Computed values

r2SCAN run on LiSc2TaO6 (P2_1/c) finished: average Sc-site bond length (8 nearest neighbors) = 2.351 Å